According to GGA-PBE, CdGePb2Rh2 in Fmm2, #42 (remark: doubtful: the cell and its end members may not have kept one structure) has an energy relative to the composition-weighted average of Rh2CdPb3 and Rh2CdGe3 in their Fmm2 forms of 53.00 meV atom⁻¹.